First-principles data

When Ni16Mg6P7 (space group #225) is calculated with DFT-r2SCAN, the root-mean-square band velocity at E_F is 3.78 10⁵ m/s.
When OsMnAs (space group #189) is calculated with DFT-r2SCAN, the root-mean-square band velocity at E_F is 4.45 10⁵ m/s and the difference in squared plasma frequency (majority spin minus minority spin) is -5.4 eV².
We ran DFT-r2SCAN on Ni2HfSi2 (space group #139) and found that its root-mean-square band velocity at E_F is 5.79 10⁵ m/s.
We ran DFT-r2SCAN on Co2NbYGe4 (space group #71) and found that its root-mean-square band velocity at E_F is 3.13 10⁵ m/s and its plasma frequency anisotropy ω_p,max/ω_p,min is 1.37.